First-principles data

HSE06 hybrid DFT predicts that α-PbO2-type germanium dioxide (-2% biaxial strain parallel to (010)) has a maximum first-shell bond length around germanium of 1.940 Å and a perpendicular strain ε<sub>⊥</sub> along the (010) normal of 1.682 %.